DFT results

r2SCAN-D4//ωB97X-D3(BJ) gives the capture of a free electron by vapor-phase Pt(C$_2$H$_4$)(CO)$_3$ with dissociation to Pt(CO)$_3$⁻ + C$_2$H$_4$ (remark: not checked against measurements) a minimum energy thermochemically required for the reaction at 0 K of -1.19 eV. CCSD(T)//ωB97X-D3(BJ) predicts that the gas-phase dissociative ionization e⁻ + AlH2(SMe) → AlH2⁺ + SMe + 2 e⁻ (remark: not checked against measurements) has a minimum energy thermochemically required for the reaction at 0 K of 11.00 eV. r2SCAN-D4//ωB97X-D3(BJ) gives the dissociative attachment process e + POBr$_3$ → O + PBr$_3$⁻ in the gas phase (remark: not checked against measurements) a minimum energy thermochemically required for the reaction at 0 K of 3.34 eV. CCSD(T)//ωB97X-D3(BJ) predicts that the gas-phase dissociative ionization e⁻ + InH3(NHMe2) → InH2(NHMe2) + H⁺ + 2 e⁻ (remark: not checked against measurements) has a minimum energy thermochemically required for the reaction at 0 K of 16.79 eV. ωB97M-V//ωB97X-D3(BJ) gives dissociative electron attachment to gas-phase LiI yielding I⁻ and Li (remark: not checked against measurements) a minimum energy thermochemically required for the reaction at 0 K of 0.56 eV. CCSD(T)//ωB97X-D3(BJ) predicts that the gas-phase dissociative ionization e⁻ + PhNHMe → C6H6N (SMILES [NH]c1ccccc1) + CH3⁺ + 2 e⁻ (parent molecule: N-methylaniline) has a minimum energy thermochemically required for the reaction at 0 K of 12.87 eV. CCSD(T)//ωB97X-D3(BJ) predicts that the capture of a free electron by vapor-phase Mo(NH$_2$)$_2$ with dissociation to Mo(NH$_2$)⁻ + NH$_2$ (remark: not checked against measurements) has a minimum energy thermochemically required for the reaction at 0 K of 3.00 eV. PBE0-D3(BJ)//ωB97X-D3(BJ) predicts that the gas-phase ion-pair formation e⁻ + GaMe2Et → GaMeEt⁺ + CH3⁻ + e⁻ (remark: not checked against measurements) has a minimum energy thermochemically required for the reaction at 0 K of 9.01 eV. ωB97M-V//ωB97X-D3(BJ) gives the gas-phase dissociative electron attachment e⁻ + PtCl3 → PtCl2 + Cl⁻ (remark: not checked against measurements) a minimum energy thermochemically required for the reaction at 0 K of -1.75 eV. ωB97M-V//ωB97X-D3(BJ) gives the gas-phase ion-pair formation e⁻ + As(NMe2)3 → As(NMe2)2⁺ + NMe2⁻ + e⁻ (remark: not checked against measurements) a minimum energy thermochemically required for the reaction at 0 K of 7.82 eV. B2GP-PLYP-D3(BJ)//ωB97X-D3(BJ) predicts that the gas-phase EI fragmentation pathway CrO$_2$Br + e⁻ → CrO$_2$ + Br⁺ + 2e⁻ (remark: not checked against measurements; spin-contaminated) has a minimum energy thermochemically required for the reaction at 0 K of 15.18 eV. B2GP-PLYP-D3(BJ)//ωB97X-D3(BJ) gives the gas-phase ion-pair formation e⁻ + SnMe3(SiCl3) → SnMe2(SiCl3)⁺ + CH3⁻ + e⁻ (remark: not checked against measurements) a minimum energy thermochemically required for the reaction at 0 K of 9.67 eV. PBE0-D3(BJ)//ωB97X-D3(BJ) predicts that the gas-phase ion-pair formation e⁻ + NbO(OMe)3 → NbO(OMe)2⁺ + OCH3⁻ + e⁻ (remark: not checked against measurements) has a minimum energy thermochemically required for the reaction at 0 K of 10.15 eV. ωB97M-V//ωB97X-D3(BJ) gives the reaction SeBr$_4$(g) + e⁻ → SeBr$_3$⁺(g) + Br(g) + 2e⁻ (remark: not checked against measurements) a minimum energy thermochemically required for the reaction at 0 K of 8.93 eV. r2SCAN-D4//ωB97X-D3(BJ) predicts that the gas-phase dissociative ionization e⁻ + GeCl2(NMe3) → GeCl2⁺ + NMe3 + 2 e⁻ (remark: not checked against measurements) has a minimum energy thermochemically required for the reaction at 0 K of 11.16 eV. ωB97M-V//ωB97X-D3(BJ) gives the dissociation of an isolated SnH$_2$(PH$_3$) molecule into SnH(PH$_3$) and H⁻ upon capture of a free electron (remark: not checked against measurements) a minimum energy thermochemically required for the reaction at 0 K of 1.93 eV. CCSD(T)//ωB97X-D3(BJ) gives the gas-phase EI fragmentation pathway TeOCl + e⁻ → TeO + Cl⁺ + 2e⁻ (remark: not checked against measurements) a minimum energy thermochemically required for the reaction at 0 K of 15.42 eV. ωB97M-V//ωB97X-D3(BJ) gives the gas-phase dissociative ionization e⁻ + TaCpCl4 → TaCl4 + Cp⁺ + 2 e⁻ (remark: not checked against measurements) a minimum energy thermochemically required for the reaction at 0 K of 11.19 eV. CCSD(T)//ωB97X-D3(BJ) predicts that the gas-phase dissociative electron attachment e⁻ + TaEt → Ta + C2H5⁻ (remark: not checked against measurements; an atom's spin-orbit lowering may be too small) has a minimum energy thermochemically required for the reaction at 0 K of 2.51 eV. B2GP-PLYP-D3(BJ)//ωB97X-D3(BJ) gives the dissociation of an isolated WH$_4$ molecule into WH$_3$ and H⁻ upon capture of a free electron (remark: not checked against measurements) a minimum energy thermochemically required for the reaction at 0 K of 2.38 eV. B2GP-PLYP-D3(BJ)//ωB97X-D3(BJ) predicts that the gas-phase electron-impact dissociative ionization FeBr(CO)$_4$ + e⁻ → CO⁺ + FeBr(CO)$_3$ + 2e⁻ (remark: not checked against measurements; a ground state's spin is unsure) has a minimum energy thermochemically required for the reaction at 0 K of 15.33 eV. PBE0-D3(BJ)//ωB97X-D3(BJ) predicts that the gas-phase EI fragmentation pathway SF$_4$Cl + e⁻ → SF$_3$Cl + F⁺ + 2e⁻ (remark: not checked against measurements) has a minimum energy thermochemically required for the reaction at 0 K of 19.39 eV. ωB97M-V//ωB97X-D3(BJ) gives the gas-phase dissociative ionization e⁻ + SiClBr → SiBr⁺ + Cl + 2 e⁻ (remark: not checked against measurements) a minimum energy thermochemically required for the reaction at 0 K of 11.59 eV. r2SCAN-D4//ωB97X-D3(BJ) predicts that the gas-phase dissociative ionization e⁻ + GaMe2(dmae) → GaMe(dmae)⁺ + CH3 + 2 e⁻ (dmae: 2-dimethylaminoethoxo) (remark: not checked against measurements) has a minimum energy thermochemically required for the reaction at 0 K of 8.22 eV.